Computed values

Compound	System	Functional	Remark	Relative weight of the specified vibration in the band [%]
a-SiO2 terminated by OH at an areal density of 4.1 nm⁻²	band of the bend of OH bonded to Si (the lower in wavenumber of 2 such; 4 modes per cell) at the reacting site before the step O-H* + SiMe3Cl → O-SiMe3* + HCl, cell area 1.5 nm²	r2SCAN+rVV10	one small patch, and a learned potential made the glass	67
a-InGaZnO4 terminated by OH at an areal density of 6.9 nm⁻²	band of the Ga-O stretch of O bonded to three Ga and Zn (mixed with the Zn-O stretch of O bonded to three Ga and Zn; one mode per cell) at the reacting site before the step O-GaMe2* + H2O → O-GaMe(OH)* + CH4 (earlier: GaMe3 binds at O-H and loses Me as CH4), cell area 1.2 nm²	r2SCAN+rVV10	one small patch, and a learned potential made the glass; less sure, as it couples to atoms that were held	50
ZrO2(-111) (monoclinic, clean surface)	band of the umbrella of CH3 bonded to N (mixed with the antisymmetric deformation of CH3 bonded to N; antisymmetric deformation of CH3 bonded to Si; 2 modes per cell) at the reacting site after the step SiMe3(NMe2) → SiMe3* + NMe2*, cell area 1.3 nm²	r2SCAN+rVV10	the product may have lower forms	57
pristine Ru(0001) slab	band of the skeletal bend at CH bonded to two C and Ru (mixed with the antisymmetric Ru-C stretch of CH bonded to two C and Ru; the 3rd highest in wavenumber of 4 such; 2 modes per cell) at the reacting site after the step RuCp2 → C10H9Ru* + H* (RuCp2 dissociates at a C-H bond of a ring), cell area 1.0 nm²	r2SCAN+rVV10	the product may have lower forms	58
β-phase Si3N4 (0001) surface with areal densities of 6.0 NH2/nm² and 6.0 NH/nm²	band of the wag of NH2 bonded to Si (mixed with the bend of NH bonded to two Si; one mode per cell) at the reacting site after the step Ru(dmbd)(CO)3 → Ru(dmbd)(CO)2* + CO (dmbd = 2,3-dimethylbutadiene), cell area 1.5 nm²	r2SCAN+rVV10	the product may have lower forms; less sure, as it couples to atoms that were held	47
Si(100)-(2×1) with the dangling bond of each dimer atom saturated by H	band of the skeletal bend at C bonded to three C and N (mixed with the rock of CH3 bonded to C; skeletal bend at Mo bonded to three N and Si; the higher in wavenumber of 2 such; one mode per cell) at the reacting site after the step Si-H* + Mo(NtBu)2(NMe2)2 → Si-Mo(NtBu)2(NMe2)* + HNMe2, cell area 1.2 nm²	r2SCAN+rVV10	the product may have lower forms	44
hydroxylated (0001) surface of hexagonal La2O3 with 10.0 OH groups per square nanometer	band of the bend of OH bonded to three La (mixed with the bend of OH bonded to two La; the 2nd highest in wavenumber of 4 such; one mode per cell) at the reacting site before the step O-H* + HfCl4 → O-HfCl3* + HCl, cell area 1.2 nm²	r2SCAN+rVV10	one of several forms of this termination	57
Si0.5Ge0.5(100), dimers OH-terminated on Si and H-terminated on Ge, alternating sides along the row	band of the bend of OH bonded to Si (mixed with the Si-O stretch of OH bonded to Si; motion of the slab's own bonds; one mode per cell) at the reacting site after the step O-H* + Hf(NMe2)4 → O-Hf(NMe2)3* + HNMe2, cell area 1.2 nm²	r2SCAN+rVV10	one random arrangement of the alloy; the product may have lower forms	40